First-principles data

Formula  Space group  System  Method  Remark  Result
Rb3KLi2Fe2F12  Pn-3m, No. 224  -  r²SCAN  the magnetic order is undecided  net magnetization 0.00 μB per atom
DyAl2C2 (dysprosium aluminum carbide)  P-3m1, No. 164  -  r²SCAN  -  rigidity modulus 132 GPa; E-modulus 311 GPa
LiCuO2  C2/m  temperature: 300  r2SCAN+U  -  phonon thermal conductivity κph in the direction where it is highest, from the Boltzmann equation with r2SCAN+U at room temperature 33.09 W/m-K; r2SCAN+U BTE mean phonon thermal conductivity at room temperature neglecting phonon-isotope scattering 15.67 W/m-K; four-phonon scattering fraction for heat-carrying modes at room temperature from the Boltzmann transport equation with r2SCAN+U 15.3 %; phonon mean free path at 50% cumulative lattice thermal conductivity at room temperature (BTE, r2SCAN+U) 15.5 nm; r2SCAN+U phonon thermal conductivity in the a direction at room temperature from Boltzmann transport theory 6.10 W/m-K; lattice thermal conductivity along the b axis at room temperature (BTE, r2SCAN+U) 33.09 W/m-K
Th2AsI2  R-3m, No. 166  gap: HSE06, wavelength: 193, period: 100, width: 30, height: 150  Meep, on r2SCAN  -  wire-grid polarisation extinction ratio for 193 nm light 30.1 dB; WGP transmission T (λ = 193 nm) 27 %
Cs2Hf3Ge3WO16  Cm  (010) surface  r²SCAN  -  γ_surf 0.77 J m⁻²
MgCd3Te4  Amm2  -  r2SCAN+rVV10  -  net magnetization 0.00 μB per atom
ZrTa5C5 (zirconium tantalum carbide)  C2/m, No. 12  -  r²SCAN  -  r2SCAN superconducting gap anisotropy on the Fermi surface 67 %; ξ_clean (r²SCAN) 442 nm; defect-free London length λL with the r2SCAN functional 61 nm; λ⟨ω²⟩ (r2SCAN) 803 meV²; logarithmic average phonon frequency ω_log in r2SCAN 24.6 meV
Ag2Be5S6 (silver beryllium sulfide)  P-4m2, No. 115  -  HSE  -  heat of formation -0.86 eV/atom